Calculated properties

## YScO3 (space group R3), Ti(Sc) (site 2 of 2), substitution level 1/8
r2SCAN meta-GGA results
total spin moment m_s of the cell: 1 Bohr magnetons
largest on-site spin moment: 0.690 Bohr magnetons

## LaYAgZn (space group F-43m), Li(Ag), substitution level 1/8
r2SCAN meta-GGA results
a-axis lattice constant: 7.411 Å
⟨d_NN⟩ (dopant site, 8-fold coordination): 3.241 Å
change in average atomic volume: 0.138 %

## H3OBr (space group R3m), sheet, 1 layer
HSEsol results
effective mass of electrons: 0.53 m₀

## Ra2ZrSnO6 (space group Fm-3m), neutral Ra-on-Zr antisite, 40-atom cell
r2SCAN meta-GGA results
mean outward NN displacement Δr around the defect: 0.178 Å
largest host-atom relaxation distance: 0.178 Å

## Nb5Mo4Co (space group P4/mmm), (110) surface, 4.5 Å film
r2SCAN meta-GGA results
E_surf: 2.59 J m⁻²

## zircon-type GdCrO4(110) surface, film 7.6 angstroms in thickness
MACE-MPA-0 (machine-learned potential) results
E_surf: 0.69 J m⁻²

## PtRh5Al6 (space group Cmmm)
GAM results
remark: doubtful: it includes the strain energy of another functional's geometry
E_f: -1.02 eV/atom

## TlHF2 (space group C2/m)
RS-DDH results
calculated VBM–CBM gap: 6.48 eV

## CaGe2P2 (space group C2/m)
DFT-LDA results
reflectivity R(λ = 589 nm): 48.99 %
real part of the complex refractive index at 589 nm: 5.045
extinction coefficient k at 589 nm: 1.738
real part of the complex refractive index at 193 nm: 0.668
extinction coefficient k at 193 nm: 2.163

## TaW3S2Se6 (space group P3m1)
DFT-LDA results
near-Fermi-level density of states (DOS, window half-width ≈ 0.4 eV): 0.204 states/eV per atom

## Ti5NbC2N4 (space group P3m1), Nb(Ti)⁰ (site 4 of 5), 48-atom supercell
r2SCAN meta-GGA results
remark: doubtful: the cells may differ in a second way, such as a distortion that only some of them made, so their differences needn't come from the stated change
largest host-atom relaxation distance: 0.121 Å

## BiTeCl (space group P63mc)
rev-vdW-DF2 results
harmonic mean of the directional hole effective masses: 0.703 m₀